Calculated properties

According to r2SCAN+rVV10, tin-119 Mössbauer spectra of SnPaCl6 in R-3, rhombohedral has an isomer shift at Sn nuclei (CaSnO3 or SnO2 standard) of 4.35 mm/s, a QS(Sn) of 0.01 mm/s, an electric field gradient V_zz at Sn of -0.101 ×10²¹ V/m² and a η_Q(Sn) of 0.00.